* chalcopyrite CGSe(110) slab (I-42d), thickness t = 7.9 Å: LDA+U (remark: doubtful: it includes the strain energy of another functional's geometry) surface energy per unit area 0.57 J m-2
* Y₃Ir₂AgIn₃ (P-62m): r2SCAN cell length a 7.659 angstrom, c-axis lattice parameter 3.854 angstrom, theoretical density 9.359 g/cm³, mean nearest-neighbour distance 2.883 angstrom, smallest interatomic separation 2.809 angstrom
* HfSnS₄ (P3m1), lutetium substituting for hafnium (Lu_Hf) (site 1 of 2), 1/6 substitution: vdW-DF2 (remark: doubtful) energy of substitution 0.38 eV
* FePt4 (I4/m), (110) surface, 8.7 Å film: r2SCAN electron work function 5.19 eV